DFT results

r²SCAN+D4 gives P substituting for Te in AgCuAl2Te4 (I-4) (1 in 16) a calculated maximum gap around the Fermi energy of 1.667 eV and a calculated ε(lowest unoccupied) − ε(highest occupied) of 0.000 eV.

r2SCAN predicts that Ga substituting for Zn in ZnC (P63/mmc) (25% Ga) has a DOS within ~0.4 eV of EF of 0.149 states/eV per atom.

PBEsol predicts that the (110) surface of MnNiN2 (I-42d) (6.0 Å film) has a γ_surf of 1.48 J m-2.

HSE06+D3(BJ) gives a neutral vacant Sn site (VSn) in SnLa2I2 (P-3m1, #164) (35 atoms/cell) (remark: doubtful) a calculated maximum gap around the Fermi energy of 0.288 eV.